With PBE0-D3(BJ)//ωB97X-D3(BJ), we obtain for the gas-phase dissociative electron attachment e⁻ + IrMe(CO) → Ir(CO) + CH3⁻ (remark: not checked against measurements) a 0 K thermochemical limit for the reaction of 2.45 eV.

With RPBE + defect scattering theory, we obtain for a silicon antisite on the ruthenium site in Ru$_2$Si in Pnma, no. 62 (the 4c Ru site whose nearest neighbor is Si at 2.45 Å) (remark: not checked against measurements) a Tr(Δρ$_0$)/(3c) (c → 0) of 51.8 μΩ cm per at.%.

Calculations on the gas-phase dissociative ionization e⁻ + SeH(vinyl) → SeH + C2H3⁺ + 2 e⁻ with B2GP-PLYP-D3(BJ)//ωB97X-D3(BJ) (remark: not checked against measurements) yield a 0 K thermochemical limit for the reaction of 11.64 eV.

Calculations on a Cl atom (bonded to Hf) of intact adsorbed HfCl4 on adsorbate-free W (110) facet (coverage 0.88 per nm²) with r2SCAN on r2SCAN+rVV10 geometries (remark: a charge-transfer final state, so the main line may lie higher) yield a final-state partial charge on Cl from Bader analysis, including the charge of the core hole of 0.03 e and a Bader electrons gained by the adsorbate upon core-hole creation (overestimates the charge transfer) of 0.69.

With r2SCAN, we obtain for an O atom (bonded to 3 Zn; 3.64 Å from the defect) at an O vacancy (charge 0; the missing O was bonded to 2 In and 2 Zn; nearest metals In at 1.5 Å, Zn at 1.9 Å, In at 2.6 Å, Zn at 3.0 Å and Zn at 3.0 Å) in amorphous ternary oxide containing indium and zinc in a mole ratio of 1 to 2 (remark: not checked against measurements; a learned potential made the glass; with the core hole its sign may differ) an O 1s BE shift (initial state only) vs. mean O BE of the defect-free film of -0.70 eV and an initial-state O 1s core-level binding energy shift relative to the same atom in the defect-free structure of -0.11 eV.

With transition-state theory on RPBE with PBEsol's prefactor, we obtain for a single Cu adatom at a B-type step on Cu(111) with Co in every other edge site (remark: the same calculation in r2SCAN+rVV10 missed its lab check on barriers; the added element's arrangement is assumed; only a scale, as the barrier is under 3 kT) a rate constant k(25 °C) per path for terrace hops of 2.1e+11 s⁻¹, a rate constant k(100 °C) per path for terrace hops of 3.3e+11 s⁻¹, a rate constant k(250 °C) per path for terrace hops of 5.6e+11 s⁻¹ and a rate constant k(400 °C) per path for terrace hops of 7.4e+11 s⁻¹.

With harmonic transition-state theory on r2SCAN+rVV10//rev-vdW-DF2, we obtain for the reaction chd* → cyclo[CH2CHCHCHCHCH]* + H* on Mo(111) (chd: 1,3-cyclohexadiene) (remark: the same calculation in rev-vdW-DF2 missed its lab check on barriers) a base-10 logarithm of the forward reaction rate constant in s⁻¹ at 200 °C of 11.0, a base-10 logarithm of the forward reaction rate constant in s⁻¹ at 300 °C of 11.4, a base-10 logarithm of the forward reaction rate constant in s⁻¹ at 400 °C of 11.6, a 300 °C reverse rate constant per site at unit coverages, log10(k/s⁻¹) of 8.0 and a log10 of the reactive sticking coefficient at 300 °C of 0.0.

With scalar-relativistic PBE0, we obtain for the isolated neutral C–Mg diatomic system (lowest electronic state found, head-on collision, by centre-of-mass energy) (remark: not checked against measurements) a r$_{min}$ at 1000 eV of 0.2703 Å and a r$_{min}$ at 3000 eV of 0.1469 Å.

Calculations on randomly placed Ti atoms on Si sites in Ti5Si3 in P63/mcm (6.2 per 100 lattice sites, or 17% of the Si sites, atoms at rest, averaged over directions) with r2SCAN + Kubo-Greenwood on PBEsol geometries (remark: not checked against measurements; the host has few or slow carriers, so it may be off severalfold) yield a ρ$_{res}$ of 175 micro-ohm cm and a residual resistivity per unit defect concentration of 28 μΩ cm per % of sites.

Calculations on wurtzite GaN alloyed with Zn and Mo at 12.5% and 4.17% of the cation sites, respectively (stress-free, one quasi-random Ga40Zn6Mo2N48 cell, uniform polarization reversal through the layered hexagonal structure) with LDA (remark: not checked against measurements) yield a switching barrier E$_b$ of 359.2 meV per formula unit, a relative energy of the reversed state (initial state = 0, dopants not redistributed) of 5.3 meV per formula unit and a spontaneous polarization P$_s$ (half the switched charge along c) of 134.6 μC cm⁻².

With r2SCAN-D4//ωB97X-D3(BJ), we obtain for gaseous NHCl (name: chlorohydridonitrogen) (remark: not checked against measurements) an ionisation energy (vertical) of 10.81 eV, a vertical EA of 0.84 eV, an adiabatic electron affinity (EA_a) of 1.05 eV and an anion VDE of 1.17 eV.

With r2SCAN, we obtain for Al-site Si at the commensurate RuAl(110)/TaN(0001) heterointerface, with TaN in the WC structure type and Ta-terminated (one solute atom per 1.51 nm², matched at 6:10 surface cells, rotated by 24.7°, TaN strained by 1.6% and -0.5%) (remark: this method missed its lab check; an idealized interface, with no sites tried inside the TaN; the host has moments that may be an artifact; may not be fully relaxed; the conductor would break within itself first) a Rice-Wang ΔW$_{sep}$ per solute, solute retained on the cleaved RuAl surface (< 0 embrittling) of 0.10 eV and a W$_{sep}$(segregated) − W$_{sep}$(clean) per unit area, solute on the RuAl fracture surface of 0.01 J/m2.

With r2SCAN+rVV10, we obtain for NH$_2$/α-quartz SiO$_2$(0001) (bare, Si–O–Si-terminated) (coverage 0.70 per nm², intact) a net charge of the adsorbed species by Bader partitioning of 0.00 e, a change in vacuum level on adsorption of 0.08 eV and an absolute Hirshfeld spin moment of the adsorbate of 0.97 Bohr magnetons.

Calculations on CoH_ads + H_ads -> Co_ads + H$_2$_ads on CoSi$_2$(111) (Si-terminated) with rev-vdW-DF2 (remark: this method missed its lab check; probably too high; only an estimate, as no saddle converged) yield an E$_{act}$ vs. separately adsorbed reactants of 0.53 eV.

Calculations on amorphous indium zinc oxide (In:Zn = 1:1 in atomic ratio) with interstitial hydrogen (162-atom sample no. 7, Fermi level at the conduction band minimum, against ½H2) with DD-PBE0 (remark: a learned potential made the glass; not checked against measurements; includes a lasting rearrangement of the glass) yield a formation energy of a hydroxyl with two nearby trapped electrons at the most stable site in charge state -1 of 0.17 eV.

With B2GP-PLYP-D3(BJ)//ωB97X-D3(BJ), we obtain for the gas-phase dissociative electron attachment e⁻ + C2H3F → CH2=CF⁻ + H (parent molecule: fluoroethylene) (remark: not checked against measurements) a 0 K thermochemical limit for the reaction of 3.27 eV.